First-principles data

## In2ScYN4 (space group P4/mmm)
DFT-HSE06 results
remark: doubtful
harmonic mean of the directional hole effective masses: 0.554 m0

## PoTeCl2 (space group C2/m)
HSE06+D3(BJ) results
harmonic mean of the directional hole effective masses: 0.471 m0
maximum phonon frequency at Γ (simulation cell): 304.5 cm⁻¹
E_mix (ref. PoCl and TeCl, both C2/m): -5.773 meV atom⁻¹

## NbLiTe2 (space group P6_3/mmc)
PET-OMat-S (machine-learned potential) results
average volume per atom: 23.2 Å³/atom

## AlRh3Y2 (space group R-3m)
DFT-PBEsol results
electron-phonon resistivity at 300 K: 19.4 micro-ohm cm

## InZnPS (space group R3m)
DFT-PBEsol results
E_form: -0.45 eV per atom

## Lu2S2Te (space group Immm)
optB88-vdW results
remark: doubtful
electron band mass: 0.59 m0

## AlGaB2P4 (space group Pm)
DFT-PBEsol results
average volume per atom: 15.7 Å³/atom

## InAlMgSe4 (space group Imma)
optB86b-vdW results
remark: doubtful
harmonic mean of the directional hole effective masses: 0.704 m0

## Sn4Ge2Si3C3 (space group Cm)
DFT-PBEsol results
average volume per atom: 19.4 Å³/atom

## Al5Sb3As2 (space group Cm), +0.75% biaxial strain in the (001) plane
DFT-PBEsol results
energy difference ΔE with respect to the unstrained lattice: 0.957 meV atom⁻¹
mean biaxial stress (tension positive): 0.767 GPa

## MoNbGe4 (space group C2/m)
DFT-r2SCAN results
electron-phonon resistivity at 300 K: 20.3 micro-ohm cm

## SiHF3 (space group Cmc2_1), P = 4.5 GPa
HSE06+D3 results
first-shell H bond distance (max.): 1.443 angstrom
ΔV/V_0: -28.29 %

## Ca2Co2AgAuGe4 (space group C222)
DFT (LDA) results
remark: not the ground state
calculated bandgap energy: 0.00 eV

## BiK2LiI6 (space group R3)
PBEsol+D3(BJ) results
E_form: -1.36 eV per atom

## CSi7 (space group Amm2)
DFT-r2SCAN results
bulk modulus B_0: 106 GPa

## CdNiC2O6 (space group R-3), -2% biaxial strain in the (0001) plane
DFT-HSE06 results
lattice strain Δd/d_0 of the (0001) planes: 2.474 %